Simulation summary

aqueous cleavage of the Si-Si bond of SiH(OSiH3)(SiH3)-SiH3 (a cluster model of silicon's native oxide) by F⁻ with NH4⁺, explicit solvation by 3 extra waters, 1 molar etchant in preassociated form, associative channel
functional: ωB97M-V/SMD//B3LYP-D4
remark: this method missed its lab check; no saddle was found, so a constrained structure stands in for it
free energy of the Si–F bond-forming transition state TS1 relative to the isolated reactants at 25 °C: 41.1 kJ mol⁻¹
free energy of the Si–Si cleavage transition state TS2 at 25 °C relative to the reactants at infinite separation: 69.9 kJ mol⁻¹

a bilayer of MoSiGeN4 (N-Si-N-Mo-N-Ge-N from the bottom) on MoSiGeN4 (N-Ge-N-Mo-N-Si-N from the bottom) midway between AbBcBbA BaAcAaB and AbBcBbA CbBaBbC stacking, sites lettered from the bottom, anions in capitals
functional: rev-vdW-DF2
remark: not checked against measurements
stacking energy relative to AbBcBbA BaAcAaB: 39.03 meV per unit cell
interlayer distance between facing atomic planes: 3.089 Å

Ge (germanium), antimony–vacancy pair (E center), at the measured lattice, charge -2, spin 1/2, about Cs symmetry, nucleus: Ge with 4 Ge at 2.45 to 2.46 Å, 4.3 Å from the atom with the most spin, mean of 2 alike
functional: r2SCAN on HSE06 geometries
remark: probably depends on the cell's size
Voronoi atomic spin population ρ: 0.017 electrons

Mo-site Si in the (112)[1$\bar{1}$0] symmetric tilt GB of MoSi$_{2}$ (C11b), boundary loaded with 1.22 solute atoms per nm²
functional: DFT (r2SCAN)
remark: not checked against measurements
lowest segregation energy relative to the same kind of site in bulk MoSi$_{2}$ (negative if bound): -2.39 eV

ZrSSe (S-Zr-Se from the bottom) on ZrS$_{2}$ bilayer sliding from AbC AcB to AbC BaC stacking, registry given bottom first, anions in caps, strained to a shared lattice constant a
functional: rev-vdW-DF2
remark: not checked against measurements; sensitive to the choice of valence shells
interlayer adhesion energy in AbC BaC stacking: 17.90 meV Å⁻²
sliding energy barrier from AbC BaC stacking: 12.39 meV per unit cell
E$_{b}$ per area for sliding from AbC BaC stacking order: 1.053 meV Å⁻²
sliding energy barrier from AbC AcB stacking: 11.25 meV per unit cell
ideal interlayer shear strength for sliding from AbC BaC stacking: 244 MPa

CH2C(CH2)NCHC adsorbed on Si-terminated NiSi2(111) precovered with 15.6 Si per nm², 1.15 nm² cell
functional: RPBE//rev-vdW-DF2
remark: the same calculation in rev-vdW-DF2 missed its lab check on clean surfaces; the surface itself rearranges
ΔE$_{f}$ (vs. CH$_{4}$(g), NH$_{3}$(g), H$_{2}$(g)): 8.59 eV
shift in adsorption energy vs. the clean surface (positive if weaker): 0.62 eV

SiFN(CH$_{3}$)$_{2}$* on NiSi(010) (Ni/Si termination, cell with b < a < c)
functional: rev-vdW-DF2
Bader charge on the adsorbate (net): -0.23 e
ΔΦ (after minus before adsorption) at one adsorbate per 1.16 nm²: -0.52 eV
highest-frequency harmonic mode of the adsorbate: 3025 cm-1

bare (111)-oriented rhodium surface, C atom (bonded to N and 3 C) of intact adsorbed tBuNH2, coverage = 1.01/nm2
functional: r2SCAN on r2SCAN+rVV10 geometries
remark: the hole is probably overscreened in this small cell
Bader charge on C in the core-hole state, including the charge of the hole: -0.73 e
screening electrons gained by the adsorbate with the core hole (Bader count, which overstates charge transfer): 0.40

gaseous Zr2(C6H15NSi)2(NMe2)4 (C6H15NSi has SMILES CC[Si]([N-2])(CC)CC), from the crystal, s.g. P21/c, 2 f.u./primitive cell, hypothetical packing copied from the Ti compound
functional: rev-vdW-DF2
total dipole moment μ$_{tot}$: 0.00 D
lowest normal-mode frequency (harmonic): 23 cm-1
average Zr-N bond distance: 2.071 Å
mean d(Zr···Zr), bridged: 3.095 Å

CCHCCC* dissociation into CCHCC* and C* on the Al/Ru-terminated RuAl(110) surface
functional: rev-vdW-DF2
remark: not checked against measurements
ΔE$_{rxn}$ (species adsorbed separately): -0.47 eV

AlSb:Ge (F-43m, [Ge] = 1.1×10²¹ cm⁻³, 6.25% of the Sb sublattice), ordered doping with neutral centers, lattice parameters constrained to undoped r2SCAN+rVV10 values, excluding spin-orbit coupling
functional: HSE06 on r2SCAN geometries
remark: not checked against measurements
relative band velocity at E$_{F}$ (doped/undoped, with the dopant-array band-folding correction): 1.01
spectral weight of the unfolded band at the Fermi surface: 95 %
Ge character of the band at the Fermi surface: 6.8 %
host band weight on the substitution site before doping (at the Fermi surface): 5.4 %

bare (111)-oriented platinum surface, surface Pt atom (bonded to H and 9 Pt; level with the adsorbate-free surface's top heavy atom; one of 3 alike) beside the adsorbed product of the step GeH4 → GeH3* + H*, coverage = 0.94/nm2
functional: r2SCAN on r2SCAN+rVV10 geometries
remark: the program warned about the relaxation's electronic state; the product may have lower forms
ground-state Bader charge of Pt: -0.03 e
Bader charge on Pt in the core-hole state, including the charge of the hole: 0.03 e

MoC (molybdenum monocarbide) in P$\bar{6}$m2, no. 187, vacancy-mediated migration of gold, substituting for C, as a complex with a vacant C site
functional: optB86b-vdW on r2SCAN geometries
remark: the same calculation in r2SCAN missed its lab check; an upper bound
activation energy for diffusion with a frozen-in vacancy concentration: 2.19 eV

HfSiO$_{4}$ (hafnium silicate) in I4$_{1}$/amd, no. 141, manganese dopant on a hafnium site, M$_{tot}$ = 3 μ_B at q = 0, M$_{tot}$ = 4 μ_B at q = -1
functional: HSE06 + one-dimensional multiphonon theory
remark: from an extrapolated curve; other routes probably dominate; such values missed their lab check badly, and real capture can be far faster
hole capture cross section by direct multiphonon emission at 300 K for the defect in charge state -1: 5.9e-19 cm²
hole capture cross section by direct multiphonon emission at 150 K for the defect in charge state -1: 1.2e-18 cm²
hole capture cross section by direct multiphonon emission at 450 K for the defect in charge state -1: 3.6e-19 cm²
hole trapping coefficient at 300 K via direct multiphonon emission, trap charge state -1 prior to capture: 3.6e-12 cm³/s
E$_{a}$(σ$_{p}$) near 300 K, q = -1 before capture: -0.03 eV

the fourth transition state in the aqueous cleavage of the W-O bond of WO2(OH)-OWO2OH (a cluster model of WO3) by H2O2 (keeping its O-O bond), 3 further explicit waters, etchant at 1 mol/L, a path on which the metal first binds the new group; at this point: H transfer
functional: B3LYP-D4/C-PCM
r(W–O_leaving): 2.330 Å
modulus of the imaginary frequency ω$_{i}$: 436 cm-1

amorphous oxide of In and Ga in the atomic ratio 1:2, In atom (bonded to 5 O and 1 H; to 6 O without the defect; 1.99 Å from the defect) at an O vacancy holding one H (charge -1; as H on metal; the missing O was bonded to 3 In and 1 Ga; nearest metals Ga at 1.8 Å, In at 2.2 Å, In at 2.4 Å, In at 2.7 Å and Ga at 2.8 Å)
functional: HSE06 on r2SCAN geometries
remark: such values missed their lab check, which had only other elements; a learned potential made the glass; metals trap two of the electrons, and in HSE06 such forms are almost never as stable as charge +1; includes a lasting rearrangement of the glass
¹¹⁵In quadrupole coupling C_Q (eQV_zz/h): 199 MHz

CoSi$_{2}$ (cobalt disilicide) in Fm$\bar{3}$m, no. 225, Sb randomly substituted for Si, 12.1 defects per 100 lattice sites, i.e. 18% of the Si sublattice
functional: DFT (PBEsol)
root mean square deviation (RMSD) of atomic positions from the lattice sites: 0.15 Å
greatest principal strain in any simulation cell with respect to the perfect crystal of equal volume, uncertain by ≤2 points: 0.9 %

Ti(OH)$_{3}$-NH$_{2}$ + HF/H$_{3}$O⁺ reaction (aq, Ti–N cleavage, cluster model of oxidized Ti nitride surface), pathway via initial coordination of the entering group to the metal, an alternative to the lowest one located, 3 additional explicit waters, preassembled etchant at 1 mol/L
functional: LC-ωPBE-D3(BJ)/SMD//B3LYP-D4
remark: this method missed its lab check; the metal has fewer neighbors than in many solids, so may react far more easily than its film; the metal may hold too few waters; ωB97M-V's barriers on metals are below measured ones
activation free energy at 25 °C (largest rise from the reactants or any earlier minimum): 43.1 kJ mol⁻¹

reaction AlCl3* → AlCl2* + Cl* on Al-terminated γ-TiAl(110) precovered with 8.8 CH3 per nm², surface cell area 1.37 nm²
functional: harmonic transition-state theory on optB88-vdW//rev-vdW-DF2
remark: the same calculation in rev-vdW-DF2 missed its lab check on clean surfaces' barriers; the surface itself rearranges; the layer rearranges into a lower form than its reference; the layer has a lower arrangement that the search missed; counts from the reactant's rearranged layer; the search may have missed a lower arrangement of the layer; may include a further rebuilding of the surface; the layer is metastable; no saddle, and the path may rise further; may be too fast, as any rise to the separated fragments isn't counted
log10(k$_{f}$/s⁻¹) at 200 °C: 10.7
log10(k$_{f}$/s⁻¹) at 300 °C: 10.9
log10(k$_{f}$/s⁻¹) at 400 °C: 11.1

the gas-phase oxidative addition IrCl(CO)2 + CH3CH2I → Ir(C2H5)ClI(CO)2
functional: ωB97X-D3(BJ)
entropy of activation at 298 K and 1 bar (singlet pathway, from separated reactants): -180.3 J/(mol K)
zero-point energy correction to the activation enthalpy from separated reactants (singlet pathway): -0.4 kJ mol⁻¹

Si–Si bond-breaking reaction of OH⁻ with SiF$_{3}$-SiF$_{3}$, a cluster model for silicon, in water, 3 extra explicit H2O, [etchant] = 1 M, associative pathway
functional: ωB97M-V/C-PCM//B3LYP-D4
remark: this method missed its lab check; the change with temperature is unreliable
common logarithm of the transition-state theory (TST) rate per bond per second in 1 molar etchant at 80 °C: 4.7

Br/graphene (one Br atom, pristine free-standing sheet), at its landing spot on the sheet
functional: r2SCAN+rVV10
remark: the spin state depends on the k-mesh
total magnetic moment: 0.80 μB

β-Si$_{3}$N$_{4}$ (0001) facet functionalized with NH$_{2}$ at 6.0/nm² and NH at 6.0/nm², Ti atom (bonded to 4 O, and to N of the surface) of intact adsorbed Ti(OMe)4, coverage = 0.67/nm2
functional: r2SCAN ΔSCF on r2SCAN+rVV10 geometries
remark: its lab check passed, but had no case like this; its calibration, in a metal, may not carry over; less sure, as electrons probably drifted into a level that the hole pulls down; less sure for a transition metal in a compound
BE(Ti 2p3/2) relative to E$_{vac}$ of the surface prior to adsorption (single-line experimental calibration): 461.34 eV

amorphous oxide of In and Zn in the atomic ratio 1:1, O atom (neighbours Zn at 1.93 Å (which has 3 O), Zn at 1.93 Å (4 O), Zn at 1.99 Å (4 O), Zn at 2.17 Å (4 O); 3.57 Å from the defect) at an O vacancy holding one H (charge 0; as H on metal; the missing O was bonded to 1 In and 2 Zn; nearest metals Zn at 1.6 Å, In at 2.1 Å, Zn at 2.3 Å, In at 2.9 Å and Zn at 3.4 Å)
functional: HSE06 on r2SCAN geometries
remark: not checked against measurements; a learned potential made the glass; this form is never the stable one in HSE06
¹⁷O isotropic hfcc: -36.0 MHz
principal ¹⁷O hyperfine coupling constant of smallest magnitude: -21.9 MHz
intermediate-magnitude principal component of the oxygen-17 hyperfine interaction: -22.0 MHz
largest-magnitude ¹⁷O A-tensor principal component: -64.1 MHz